Compound & Symmetry & Method & Remark & Excess enthalpy over a mechanical mixture of R3m GeSi$_7$C$_2$ and R3m SnSi$_7$C$_2$ [meV per atom] \\
\hline
monoclinic SnGeSi$_{14}$C$_4$ & Pm & rSCAN & doubtful: it includes the strain energy of another functional's geometry & -2.012 \\